{"compound": "amorphous phase of InGaZnO4 (270 K/ps quench)", "system": "O atom (bonded to 3 In and 1 Zn at 2.05 to 2.22 Å), pristine structure from quench run 4", "method": "LAK on r²SCAN geometries", "remark": "such values missed their lab check; a learned potential made the glass", "quadrupole coupling C_Q of ¹⁷O [MHz]": 1.53}
{"compound": "amorphous SiO2 with 4.1×10¹⁴ OH/cm²", "system": "reaction O-[C3H9Si]* + InCp → O-In* + [C3H9Si]C5H5 (InCp = (cyclopentadienyl)indium) at a full inhibitor layer of (dimethylamino)trimethylsilane (bound by SiMe3(NMe2) + H* → SiC3H9* + C2H7N; 2.8 per nm²), less one molecule per cell,, A = 1.45 nm², P = 10 Pa", "method": "transition-state theory on HSE06-D3(BJ)//r²SCAN+rVV10", "remark": "not checked against measurements; one patch of a glass that a learned potential made; the slab has a lower form; with estimated vibrations", "log10 of the net rate per site in s⁻¹, ignoring competing reactions (150 °C)": -24.1, "log10 of the net rate per site in s⁻¹, ignoring competing reactions (250 °C)": -19.4, "log10 of the net rate per site in s⁻¹, ignoring competing reactions (350 °C)": -16.1}